Task: estimate the transition-state theory on CCSD(T)//PBE0-D3(BJ) result for the gas-phase reaction BaEt2 → BaHEt + C2H4 (remark: not checked against measurements; the saddle lies below the separated products).
Answer: log10 of the high-pressure rate constant in s⁻¹ (200 °C) 4.5, log10 of the high-pressure rate constant in s⁻¹ (300 °C) 6.0 and log10 of the high-pressure rate constant in s⁻¹ (400 °C) 7.2

Q: What does transition-state theory on ωB97M-V//PBE0-D3(BJ) give for the gas-phase reaction ZrEt(NMe2)3 → ZrH(NMe2)3 + C2H4 (remark: not checked against measurements)?
A: The log10 of the high-pressure rate constant in s⁻¹ (200 °C) is -2.8, the log10 of the high-pressure rate constant in s⁻¹ (300 °C) is -0.1 and the log10 of the high-pressure rate constant in s⁻¹ (400 °C) is 1.8.

Q: What does transition-state theory on ωB97M(2)//PBE0-D3(BJ) give for the gas-phase reaction P(tBu)3 → PH(tBu)2 + Me2C=CH2 (remark: not checked against measurements)?
A: The log10 of the high-pressure rate constant in s⁻¹ (200 °C) is -17.4, the log10 of the high-pressure rate constant in s⁻¹ (300 °C) is -11.9 and the log10 of the high-pressure rate constant in s⁻¹ (400 °C) is -8.0.

Q: What does transition-state theory on r²SCAN-D4//PBE0-D3(BJ) give for the gas-phase reaction Cd(NMe2)2 → CdH(NMe2) + MeN=CH2 (remark: not checked against measurements)?
A: The log10 of the high-pressure rate constant in s⁻¹ (200 °C) is -4.8, the log10 of the high-pressure rate constant in s⁻¹ (300 °C) is -1.6 and the log10 of the high-pressure rate constant in s⁻¹ (400 °C) is 0.7.